Calculated properties

| Compound | Symmetry | System | Method | Remark | Result |
|---|---|---|---|---|---|
| AlH₂Cl on the mixed aluminum/cobalt-terminated CoAl (110) surface | - | - | RPBE//rev-vdW-DF2 | the same calculation in rev-vdW-DF2 missed its lab check | E_ads (negative if bound) -2.95 eV; formation energy relative to Al(s), HCl(g) and H₂(g) -3.16 eV |
| amorphous InGaZnO4 with 6.9 OH per nm² | - | surface O atom (bonded to H and Ga, and to Mg of the adsorbate; accepting an H bond from O; 0.8 Å below the adsorbate-free surface's top heavy atom) beside the adsorbed product of the step O-Mg(C5H5)* + H2O → O-Mg(OH)* + CpH (earlier: MgCp2 binds at O-H and loses Cp as CpH), coverage 0.86 per nm² | r2SCAN on r2SCAN+rVV10 geometries | one small patch, and a learned potential made the glass; the surface is metastable, as it has a lower form; the product may have lower forms | ground-state q_Bader(O) -1.32 e; O Bader charge (core-hole state, incl. hole charge) -0.86 e |
| (101) surface of α-cristobalite SiO₂ with a single-silanol density of 4.9 nm⁻² | - | etch step (*O)3Zr(OH) + HF(g) + H2O(g) → (*O)3ZrF + H2O(g) + H2O(g) (HF replacing OH, with H2O as the proton's relay; Zr in place of the reacting Si atom), 1.63 nm² cell | rev-vdW-DF2//r2SCAN+rVV10 | not checked against measurements; a lower adsorbed state, with the proton already passed, may exist | coadsorption energy E_coads of both reactant molecules (negative = bound) -1.25 eV |
| CF₂ on O-capped TiN(111), one full O layer on the next layer's N sites | - | coverage 1.08 per nm², intact | rev-vdW-DF2 | an idealized termination | shortest C_ads–Ti_surf bond distance 2.13 Å |
| unpassivated, adsorbate-free Si(001) surface, 2×1 | - | reaction PH3(g) → PH2* + H* (dissociative adsorption; PH2 goes to the Si atom and H to the As atom) at the two atoms of one dimer (bare Si and bare As), 2.36 nm² cell | HSE06-D3(BJ)//r2SCAN+rVV10 | not checked against measurements; its electronic state is in doubt | energy of the product relative to the separated reactants -1.17 eV |
| clean (110) surface of molybdenum | - | reaction Hf(NEtMe)4 → C12H31HfN4* + H* (by C-H scission; Hf(NEtMe)4 = tetrakis(ethylmethylamido)hafnium), 1.12 nm² cell | RPBE//r2SCAN+rVV10 | not checked against measurements | ΔEr for forming the adsorbed products from the non-interacting reactants 0.08 eV |
| surface reaction cyclo[CCHCH₂CHCHCHCH₂CH](ads) → cyclo[CCCH₂CHCHCHCH₂CH](ads) + H(ads) on Rh(111) | - | - | harmonic transition-state theory on optB88-vdW//rev-vdW-DF2 | the same calculation in rev-vdW-DF2 missed its lab check on barriers | log10 of the rate constant of the forward reaction in s⁻¹ at 200 °C 8.8; log10 of the rate constant of the forward reaction in s⁻¹ at 300 °C 9.5; log10 of the rate constant of the forward reaction in s⁻¹ at 400 °C 10.1; log₁₀(k_−1/s⁻¹), reverse step, per site with θ = 1 for each reacting adsorbate, T = 300 °C 8.0 |
| gas-phase dissociative ionization e⁻ + MoMeCl4 → MoMeCl3 + Cl⁺ + 2 e⁻ | - | - | ωB97M-V//ωB97X-D3(BJ) | not checked against measurements | 0 K thermochemical limit for the reaction 14.98 eV |
| Ag + Pt system (two neutral atoms in free space) | - | lowest electronic state found, positive if the Pt end is positive | scalar-relativistic r2SCAN | - | permanent dipole moment (PDM) at R = 0.4 Å 0.44 D; permanent dipole moment (PDM) at R = 0.45 Å -0.01 D; permanent dipole moment (PDM) at R = 0.5 Å 0.50 D; permanent dipole moment (PDM) at R = 0.6 Å -1.24 D; permanent dipole moment (PDM) at R = 0.7 Å 0.00 D; permanent dipole moment (PDM) at R = 0.8 Å 0.32 D |
| aqueous Hf(OH)₃-OHf(OH)₃ + F⁻ reaction (Hf–O cleavage, HfO₂ cluster model) | - | 1 further explicit water, etchant at 1 mol/L, a path on which the metal first binds the new group | LC-ωPBE-D3(BJ)/SMD//B3LYP-D4 | this method missed its lab check; includes the metal's uptake of water; the metal may hold too few waters; with so few waters the separated reactants lie too high, so the etchant seems too reactive; forms with a further bridge, which can be much lower, were left out | Gibbs free energy of the product complex relative to the separated reactants at 25 °C -43.9 kJ mol⁻¹ |
| Si(100)-(2×1):Cl with one Cl per dimer atom | - | MoO2Cl2 adsorbed, 1.18 nm² cell | rev-vdW-DF2//r2SCAN+rVV10 | not checked against measurements | molecular adsorption energy (negative if bound) -0.26 eV |
| amorphous form of Ga₂O₃ | - | O atom (neighbours Ga at 1.88 Å (which has 4 O), Ga at 1.89 Å (4 O), Ga at 2.09 Å (4 O); 2.35 Å from the defect) at an O vacancy holding one H (charge 0; as H on metal; the missing O was bonded to 3 Ga; nearest metals Ga at 1.8 Å, Ga at 1.8 Å, Ga at 2.5 Å, Ga at 3.1 Å and Ga at 3.4 Å) | LAK on r2SCAN geometries | a learned potential made the glass; this form is never the stable one in HSE06 | l = 0 component of the spin population in the atom's PAW augmentation sphere 0.009 electrons; np↑ − np↓ within the atomic PAW sphere 0.053 electrons |
| clean RuAl(110) | - | Ti atom (bonded to 4 O, and to Ru of the surface) of intact adsorbed Ti(OMe)4, coverage 1.00 per nm² | r2SCAN on r2SCAN+rVV10 geometries | - | ground-state q_Bader(Ti) 1.92 e; Ti Bader charge (core-hole state, incl. hole charge) 1.58 e; increase in the adsorbate's Bader electron population with the core hole (an overestimate of the charge transfer) 1.12 |
| hexagonal GaN | - | N-on-Ga antisite defect, charge +1, spin 1/2, about C3v symmetry, nucleus: Ga with 4 N at 1.91 to 2.04 Å, 2.91 Å from the atom with the most spin, mean of 3 alike | r2SCAN on HSE06 geometries | - | ⁶⁹Ga quadrupole coupling constant 27.2 MHz; net unpaired spin inside the atomic Voronoi polyhedron 0.017 electrons |
| substitutional F at the O site in a-InGaZnO with In:Ga:Zn = 5:1:3 | - | at an O site originally bonded to Ga at 1.88 Å, In at 2.16 Å, In at 2.18 Å, In at 2.23 Å | r2SCAN meta-GGA | a learned potential made the glass; not checked against measurements; one site in one model; in a larger cell the conduction band may take its electrons; includes a lasting rearrangement of the glass | (+1/-1) thermodynamic transition level below the conduction band edge -1.05 eV |
| shorted metal-ferroelectric-metal structure of Pca2_1 Hf₀.₅Zr₀.₅O₂(001) with W(110) as top and bottom electrodes | - | 8 cation planes thick, ordered alloy, bcc W strained to fit the film, abrupt single-domain model, polarization counted from cubic fluorite, with La in place of all the outermost cations and 1/2 O removed for each outermost cation at its top interface, polarized toward the top interface, planes counted from the interface that the polarization points away from | r2SCAN+rVV10 | not checked against measurements | layer-averaged cation Bader charge (cation layer 7) 2.65 e; layer-averaged cation Bader charge (cation layer 8) 1.89 e |
| reaction ZrHCl⁺(g) → ZrH⁺(g) + Cl(g) | - | - | ωB97M-V//ωB97X-D3(BJ) | not checked against measurements | reaction energy for dissociation at 0 K 4.68 eV |
| gas-phase dissociative ionization e⁻ + ZnEt(nPr) → Zn(nPr)⁺ + C2H5 + 2 e⁻ | - | - | PBE0-D3(BJ)//ωB97X-D3(BJ) | not checked against measurements | 0 K thermochemical limit for the reaction 9.52 eV |
| Ti₅Si₃ | No. 193 | substitutional Ta on the Si site | r2SCAN meta-GGA | not checked against measurements | heat of solution of tantalum (references: bulk Ta and bulk Si) 3.71 eV |
| one added water molecule (whole or as two hydroxyls) in amorphous In-Ga-Zn oxide (In:Ga:Zn = 2:1:2) | - | at a site beside a void where it rests at charge 0 as two hydroxyls, with O bonded to Ga at 2.10 Å, Zn at 2.19 Å, In at 2.28 Å, and O bonded to Ga at 1.92 Å, Zn at 2.20 Å, In at 2.22 Å | HSE06 (relaxed in HSE06) | a learned potential made the glass; not checked against measurements, and a related check on crystals missed; one site in one model | energy of two hydroxyls relative to the intact molecule 0.04 eV |
| Si-terminated CoSi₂(111) with one Co atom 3.8 Å below the surface replaced by Zr | - | Zr relaxes off the site | rev-vdW-DF2 | a host atom moved far off its site | Δz of Zr from the topmost clean-surface atoms (positive outward) -2.92 Å; distance of Zr from the ideal lattice position 0.86 Å; closest zirconium–silicon contact distance 2.55 Å; Bader net atomic charge Q(Zr) 1.23 e; maximal displacement magnitude among host atoms 1.24 Å |
| gas-phase dissociative electron attachment e⁻ + AsCl2(NHtBu) → AsCl2 + NHtBu⁻ | - | - | r2SCAN-D4//ωB97X-D3(BJ) | not checked against measurements | 0 K thermochemical limit for the reaction 1.98 eV |
| PH* → H* + P* on Al/Ir-terminated IrAl(110) | - | - | rev-vdW-DF2 | not checked against measurements | energy of reaction with all species adsorbed separately -0.51 eV |
| SiHF₃* dissociation to SiHF₂* + F* at the (211) surface of iridium | - | - | harmonic transition-state theory on r2SCAN+rVV10//rev-vdW-DF2 | the same calculation in rev-vdW-DF2 missed its lab check on barriers; it probably has a faster way to split; DFT didn't follow the whole path | log10 of the rate constant of the forward reaction in s⁻¹ at 200 °C 5.1; log10 of the rate constant of the forward reaction in s⁻¹ at 300 °C 6.2; log10 of the rate constant of the forward reaction in s⁻¹ at 400 °C 7.1; log₁₀(k_−1/s⁻¹), reverse step, per site with θ = 1 for each reacting adsorbate, T = 300 °C 4.7; common logarithm of the reaction probability per molecule striking the surface from the gas at 300 °C -5.7 |